First-principles data

1. HfMo3C2N2 in R-3m: PBEsol lowest Γ-point phonon frequency excluding acoustic modes (imaginary reported as negative) -53.17 1/cm
2. TiV3In2C2 in P3m1: SevenNet-0 (machine-learned potential) lowest Γ-point phonon frequency excluding acoustic modes (imaginary reported as negative) 54.64 1/cm
3. IrNi in I4_1/amd: HISS lowest Γ-point phonon frequency excluding acoustic modes (imaginary reported as negative) 145.1 1/cm
4. PdAuIn4 in P4/mmm: PBEsol lowest Γ-point phonon frequency excluding acoustic modes (imaginary reported as negative) 66.52 1/cm
5. MnRu4CuGa2 in P4/mmm: PET-OMat-S (machine-learned potential) lowest Γ-point phonon frequency excluding acoustic modes (imaginary reported as negative) 49.83 1/cm
6. C6H3F3 in C2/c: HSE06+D3(BJ) lowest Γ-point phonon frequency excluding acoustic modes (imaginary reported as negative) 22.98 1/cm
7. Ni5SnP in P4/mmm: SevenNet-l3i5 (machine-learned potential) lowest Γ-point phonon frequency excluding acoustic modes (imaginary reported as negative) 120.8 1/cm
8. Ba2HgBi2 in Ibam: SevenNet-l3i5 (machine-learned potential) lowest Γ-point phonon frequency excluding acoustic modes (imaginary reported as negative) 25.10 1/cm
9. C16H10ZnN4O2 in P-1, at 2 GPa: PET-OMAD-S+D3(BJ) (machine-learned potential) lowest Γ-point phonon frequency excluding acoustic modes (imaginary reported as negative) -51.74 1/cm
10. BaCuSeF in P4/nmm: PBEsol lowest Γ-point phonon frequency excluding acoustic modes (imaginary reported as negative) 23.85 1/cm, average high-frequency dielectric constant 6.349, zero-frequency electronic refractive index (directional average) 2.520
11. Ta6MoW4Ir in Imm2: SevenNet-l3i5 (machine-learned potential) lowest Γ-point phonon frequency excluding acoustic modes (imaginary reported as negative) 50.82 1/cm
12. Lu3NbO7 in Cmcm: PBEsol lowest Γ-point phonon frequency excluding acoustic modes (imaginary reported as negative) -94.47 1/cm, average high-frequency dielectric constant 5.181, zero-frequency electronic refractive index (directional average) 2.276
13. TaNbSi2P2 in Pm: PBEsol lowest Γ-point phonon frequency excluding acoustic modes (imaginary reported as negative) 65.12 1/cm
14. Au2CuIn in Fm-3m: PET-MAD-S 1.6 (machine-learned potential) lowest Γ-point phonon frequency excluding acoustic modes (imaginary reported as negative) 70.92 1/cm
15. Ba2AgSbO6 in I4/m: SevenNet-0+D3(BJ) (machine-learned potential) lowest Γ-point phonon frequency excluding acoustic modes (imaginary reported as negative) 91.13 1/cm
16. MgCu2SiTe4 in Amm2: SevenNet-l3i5 (machine-learned potential) lowest Γ-point phonon frequency excluding acoustic modes (imaginary reported as negative) 28.56 1/cm
17. TaNi2Pd in Pmmn: PET-OMat-S (machine-learned potential) lowest Γ-point phonon frequency excluding acoustic modes (imaginary reported as negative) 94.00 1/cm
18. Al2W5 in R-3m: PBEsol lowest Γ-point phonon frequency excluding acoustic modes (imaginary reported as negative) 102.7 1/cm
19. Mn6C in P-31m: r2SCAN lowest Γ-point phonon frequency excluding acoustic modes (imaginary reported as negative) 179.4 1/cm
20. HgSnSe in P3m1: PBEsol lowest Γ-point phonon frequency excluding acoustic modes (imaginary reported as negative) 70.94 1/cm
21. Ba3MgTa2S9 in P-3m1: PBEsol lowest Γ-point phonon frequency excluding acoustic modes (imaginary reported as negative) -83.11 1/cm
22. Ta5Cr3 in P4/mmm: PBEsol lowest Γ-point phonon frequency excluding acoustic modes (imaginary reported as negative) 30.63 1/cm
23. AlMo5 in Cmmm: SevenNet-l3i5 (machine-learned potential) lowest Γ-point phonon frequency excluding acoustic modes (imaginary reported as negative) 91.40 1/cm
24. Hf3VFe4 in P4/mmm: r2SCAN (remark: doubtful) lowest Γ-point phonon frequency excluding acoustic modes (imaginary reported as negative) 55.91 1/cm